DFT results

Compound & System & Theory & Remark & Result \\
\hline
otherwise bare Si(001)-(2×1) & reaction SiH2* → Si* + H2(g) (elimination from an adsorbed fragment; the group's H leaves with one of its own H atoms) bridging neighbouring atoms of two dimers in one row (Si and Si), slab model with a 2.36 nm² lateral cell & r2SCAN+rVV10 & not checked against measurements; the reference surface relaxed to a lower form & activation barrier 1.95 eV; reverse barrier (from the adsorbed products) 0.71 eV \\
α-cristobalite SiO$_{2}$(101) with 4.9 single Si-OH groups per nm² & reaction O-Hf(NEt2)3* → O-Hf(NHEt)(NEt2)2* + CH2=CH2 (alkene elimination; following O-H* + Hf(NEt2)4 → O-Hf(NEt2)3* + HNEt2; the grafted Hf is bonded to one O and one OH of the surface), slab model with a 1.63 nm² lateral cell & rev-vdW-DF2//r2SCAN+rVV10 & not checked against measurements & activation barrier (from an intermediate) 2.43 eV; reverse barrier (from an intermediate) 1.32 eV \\